r2SCAN+D3(BJ) run on Na2TiGeO5 (P4/nmm), neutral interstitial hydrogen atom, periodic cell with 36 atoms finished: cell spin magnetic moment = 1 Bohr magnetons, maximum local spin moment = 0.645 Bohr magnetons
DFT-PBEsol run on Bi4Si3O12 (I-43d), V substituting for Bi, 1 in 8 finished: cell spin magnetic moment = 2 Bohr magnetons, maximum local spin moment = 1.534 Bohr magnetons
DFT (r2SCAN) run on Rb2AgCrCl6 (rubidium silver chromium chloride) (R-3), selenium-for-chlorine substitution, on 1 of 18 sublattice sites (remark: doubtful) finished: cell spin magnetic moment = 8 Bohr magnetons, maximum local spin moment = 2.856 Bohr magnetons
DFT-PBEsol run on Mn2HfSnO6 (manganese hafnium tin oxide) (R3), gallium-for-manganese substitution (6-fold site), on 1 of 8 sublattice sites (remark: doubtful: the moment doesn't fit the electron count, so bands are partly filled on this k-mesh) finished: cell spin magnetic moment = 4.677 Bohr magnetons, maximum local spin moment = 4.099 Bohr magnetons
r2SCAN+D4 run on hexagonal gallium(III) sulfide, arsenic-for-sulfur substitution (site 1 of 3), on 1 of 18 sublattice sites finished: cell spin magnetic moment = 1 Bohr magnetons, maximum local spin moment = 0.349 Bohr magnetons
DFT-PBEsol run on Al3As2Sb (Pm), neutral arsenic monovacancy (site 4 of 4), periodic cell with 48 atoms (remark: doubtful) finished: cell spin magnetic moment = 0.250 Bohr magnetons, maximum local spin moment = 0.030 Bohr magnetons
mBEEF run on bismuth oxyselenide (I4/mmm), niobium-for-bismuth substitution, on 1 of 10 sublattice sites finished: cell spin magnetic moment = 1.926 Bohr magnetons, maximum local spin moment = 1.277 Bohr magnetons
DD-r2SCANH run on MgZnSSe (Cm), copper-for-zinc substitution (next to 1 S and 3 Se), on 1 of 8 sublattice sites finished: cell spin magnetic moment = 1 Bohr magnetons, maximum local spin moment = 0.337 Bohr magnetons
PBEsol+U run on fluorite americium dioxide, neutral oxygen monovacancy, periodic cell with 24 atoms finished: cell spin magnetic moment = 42 Bohr magnetons, maximum local spin moment = 5.211 Bohr magnetons
mTASK run on WZ indium phosphide, sodium-for-indium substitution, on 1 of 18 sublattice sites (remark: doubtful: the moment doesn't fit the electron count, so bands are partly filled on this k-mesh) finished: cell spin magnetic moment = 1.25 Bohr magnetons, maximum local spin moment = 0.147 Bohr magnetons
DFT (r2SCAN) run on RbTbS2 (R-3m), Cs substituting for Rb, 1 in 7 finished: cell spin magnetic moment = 42 Bohr magnetons, maximum local spin moment = 5.810 Bohr magnetons
DFT (LDA) run on KCdN3O6 (R3), neutral nitrogen monovacancy, periodic cell with 33 atoms finished: cell spin magnetic moment = 1 Bohr magnetons, maximum local spin moment = 0.530 Bohr magnetons
r2SCAN+rVV10 run on ε-indium monoselenide, zinc-for-indium substitution (site 2 of 2), on 1 of 16 sublattice sites (remark: doubtful: the moment doesn't fit the electron count, so bands are partly filled on this k-mesh) finished: cell spin magnetic moment = 0.556 Bohr magnetons, maximum local spin moment = 0.038 Bohr magnetons
DFT-PBEsol run on Pb8Sn2S5Se5 (P-1), indium-for-tin substitution, on 1 of 4 sublattice sites (remark: doubtful) finished: cell spin magnetic moment = 0.286 Bohr magnetons, maximum local spin moment = 0.052 Bohr magnetons
EV93 run on NaGaTe2 (sodium gallium telluride) (I-42d), germanium-for-gallium substitution, on 1 of 8 sublattice sites finished: cell spin magnetic moment = 0.996 Bohr magnetons, maximum local spin moment = 0.138 Bohr magnetons
DFT (r2SCAN) run on mcbirneyite (copper(II) orthovanadate), phosphorus-for-vanadium substitution, on 1 of 4 sublattice sites finished: cell spin magnetic moment = 6 Bohr magnetons, maximum local spin moment = 0.709 Bohr magnetons
DFT (r2SCAN) run on NaFeS2O8 (C2/m), manganese-for-iron substitution, on 1 of 4 sublattice sites (remark: not the ground state) finished: cell spin magnetic moment = 19 Bohr magnetons, maximum local spin moment = 4.088 Bohr magnetons
DFT-PBEsol run on Mg3Sc2SiO8 (Cm), neutral Mg vacancy (site 2 of 3), 28-atom cell finished: cell spin magnetic moment = 2 Bohr magnetons, maximum local spin moment = 0.540 Bohr magnetons
DFT (r2SCAN) run on YSc4AlN6 (yttrium scandium aluminum nitride) (P2/m), neutral scandium monovacancy (site 2 of 2), periodic cell with 24 atoms (remark: doubtful: the moment doesn't fit the electron count, so bands are partly filled on this k-mesh) finished: cell spin magnetic moment = 1.975 Bohr magnetons, maximum local spin moment = 0.498 Bohr magnetons
optB88-vdW run on GaAl5As6 (P-4m2), Ge substituting for Ga, 1 in 4 (remark: doubtful) finished: cell spin magnetic moment = 0.001 Bohr magnetons, maximum local spin moment = 0.000 Bohr magnetons
PBEsol+U run on magnesium pyrovanadate (C2/c), neutral vanadium monovacancy, periodic cell with 44 atoms finished: cell spin magnetic moment = 1 Bohr magnetons, maximum local spin moment = 0.396 Bohr magnetons
DFT-PBEsol run on MnCrAlO4 (Imma), neutral Al vacancy, 28-atom cell finished: cell spin magnetic moment = 9.043 Bohr magnetons, maximum local spin moment = 3.835 Bohr magnetons
TASK run on PdSe2O5 (C2/c), silver-for-palladium substitution, on 1 of 4 sublattice sites finished: cell spin magnetic moment = 0.998 Bohr magnetons, maximum local spin moment = 0.445 Bohr magnetons
DFT-PBEsol run on Rb2LiGaF6 (rubidium lithium gallium fluoride) (R-3m), cadmium-for-gallium substitution (site 2 of 2), on 1 of 4 sublattice sites finished: cell spin magnetic moment = 1 Bohr magnetons, maximum local spin moment = 0.193 Bohr magnetons
DFT (LDA) run on GaAl5P6 (gallium aluminum phosphide) (R3), nickel-for-aluminum substitution (site 2 of 3), on 1 of 20 sublattice sites (remark: doubtful: the moment doesn't fit the electron count, so bands are partly filled on this k-mesh) finished: cell spin magnetic moment = 2.502 Bohr magnetons, maximum local spin moment = 0.947 Bohr magnetons
AM05 run on Mg2Cd3HgTe6 (magnesium cadmium mercury telluride) (P3m1), indium-for-mercury substitution, on 1 of 4 sublattice sites (remark: doubtful) finished: cell spin magnetic moment = 0.028 Bohr magnetons, maximum local spin moment = 0.005 Bohr magnetons
DFT (r2SCAN) run on LiLa2FeO6 (lithium lanthanum iron oxide) (R-3), chromium-for-lithium substitution, on 1 of 4 sublattice sites (remark: not the ground state) finished: cell spin magnetic moment = 17 Bohr magnetons, maximum local spin moment = 3.158 Bohr magnetons
WC run on CsCu3S2 (cesium copper sulfide) (P-3m1), chlorine-for-sulfur substitution, on 1 of 12 sublattice sites finished: cell spin magnetic moment = 1 Bohr magnetons, maximum local spin moment = 0.167 Bohr magnetons
DFT (r2SCAN) run on OsCd2C6N6 (P-31m), neutral Cd vacancy, 30-atom cell finished: cell spin magnetic moment = 2 Bohr magnetons, maximum local spin moment = 0.418 Bohr magnetons
DFT (r2SCAN) run on K4AgAuP2 (potassium silver gold phosphide) (C2/m), neutral silver monovacancy, periodic cell with 32 atoms finished: cell spin magnetic moment = 1 Bohr magnetons, maximum local spin moment = 0.222 Bohr magnetons
DFT (LDA) run on Sc3GaO6 (scandium gallium oxide) (R-3), germanium-for-gallium substitution (site 1 of 2), on 1 of 4 sublattice sites (remark: doubtful) finished: cell spin magnetic moment = 0.000 Bohr magnetons, maximum local spin moment = 0.000 Bohr magnetons
SCAN+rVV10 run on CaMgGe (calcium magnesium germanide) (P31m), neutral germanium monovacancy (next to 3 Ca and 6 Mg), periodic cell with 27 atoms (remark: doubtful) finished: cell spin magnetic moment = 0.222 Bohr magnetons, maximum local spin moment = 0.019 Bohr magnetons